r2SCAN with spin–orbit coupling gives rhombohedral SnInCu4Mn2 (R-3m) an orbital moments (spins along c, Mn) of 0.012 μB and an orbital moments (spins along a, Mn) of 0.012 μB. DFT (r2SCAN) gives tetragonal PdIrYSi2 (I-4m2) a field gradient Vzz (Si) of -1.16 ×10²¹ V/m² and a field gradient's asymmetry (Si) of 0.19.